DD-PBE0 on HSE06 geometries gives Ca on Al's site next to F on O's site in alpha-Al2O3 [R-3c] (charge +2, spin 1, about C1 symmetry, nucleus: F with 2 Al at 1.84 to 2.01 Å and 1 Ca at 2.10 Å, part of the defect, 5.7 Å from the atom with the most spin) a ¹⁹F isotropic hfc constant of -0.62 MHz, a ¹⁹F dipolar hyperfine coupling T (A∥ = A_iso + 2T) of 0.61 MHz and a Voronoi spin population of the atom of 0.000 electrons. PBEsol on HSE06 geometries predicts that a nearest-neighbor F_O–Ge_Y pair in cubic yttrium oxide (charge -1, spin 1/2, on the Y site with 6 O at a mean 2.28 Å, about C1 symmetry, nucleus: F with 3 Y at 2.20 to 2.38 Å, part of the defect, 2.93 Å from the atom with the most spin) (remark: in a test radical the isotropic part was over 25% off the all-electron value) has a ¹⁹F isotropic hfc constant of -15.9 MHz and a ¹⁹F dipolar hyperfine coupling T (A∥ = A_iso + 2T) of -2.65 MHz. PBEsol on HSE06 geometries gives a nearest-neighbor Ag_Zn–F_O pair in B4 zinc oxide (charge +1, spin 1/2, about Cs symmetry, nucleus: F with 3 Zn at 2.08 to 2.11 Å, part of the defect, 2.58 Å from the atom with the most spin) (remark: in a test radical the isotropic part was over 25% off the all-electron value) a ¹⁹F isotropic hfc constant of -4.95 MHz and a ¹⁹F dipolar hyperfine coupling T (A∥ = A_iso + 2T) of 3.45 MHz. DD-PBE0 on HSE06 geometries predicts that a nearest-neighbor Al_Ge–F_O pair in hexagonal germanium dioxide (charge +1, spin 1/2, about C1 symmetry, nucleus: F with 1 Al at 1.77 Å and 1 Ge at 1.88 Å, part of the defect, 2.87 Å from the atom with the most spin) (remark: HSE06, which gave the structure, may spread the hole too far) has a ¹⁹F isotropic hfc constant of -8.03 MHz, a ¹⁹F dipolar hyperfine coupling T (A∥ = A_iso + 2T) of 1.35 MHz and a Voronoi spin population of the atom of -0.001 electrons. DD-PBE0 on HSE06 geometries gives a nearest-neighbor F_O–Si_Hf pair in baddeleyite-type hafnium oxide (charge 0, spin 1/2, on the O site with 3 Hf at a mean 2.08 Å, about C1 symmetry, nucleus: F with 2 Hf at 2.07 to 2.19 Å, part of the defect, 2.54 Å from the atom with the most spin) a ¹⁹F isotropic hfc constant of 340 MHz, a ¹⁹F dipolar hyperfine coupling T (A∥ = A_iso + 2T) of 35.7 MHz and a Voronoi spin population of the atom of 0.047 electrons. HSE06 predicts that F on O's site next to Ti on Hf's site in HfSiO4 [I41/amd] (charge -1, spin 1, about Cs symmetry, nucleus: F with 1 Si at 1.65 Å and 1 Hf at 2.24 Å, part of the defect, 2.75 Å from the atom with the most spin) (remark: in a test radical the isotropic part was over 25% off the all-electron value) has a ¹⁹F isotropic hfc constant of 140 MHz and a ¹⁹F dipolar hyperfine coupling T (A∥ = A_iso + 2T) of 10.7 MHz. DD-PBE0 on HSE06 geometries gives a nearest-neighbor F_O–F_O pair in rutile (titanium dioxide) (charge 0, spin 1, about C2 symmetry, nucleus: F with 3 Ti at 2.12 to 2.14 Å, part of the defect, 4.06 Å from the atom with the most spin, mean of 2 alike) a ¹⁹F isotropic hfc constant of -0.04 MHz, a ¹⁹F dipolar hyperfine coupling T (A∥ = A_iso + 2T) of 0.41 MHz and a Voronoi spin population of the atom of 0.000 electrons. DD-PBE0 on HSE06 geometries gives a nearest-neighbor F_O–Ti_Ga pair in beta-gallium oxide (charge +1, spin 1/2, on the O site with 3 Ga at a mean 1.91 Å and the Ga site with 6 O at a mean 2.00 Å, about C1 symmetry, nucleus: F with 1 Ga at 1.93 Å and 1 Ti at 2.14 Å, part of the defect, 2.14 Å from the atom with the most spin) a ¹⁹F isotropic hfc constant of -5.11 MHz, a ¹⁹F dipolar hyperfine coupling T (A∥ = A_iso + 2T) of 12.5 MHz and a Voronoi spin population of the atom of 0.019 electrons.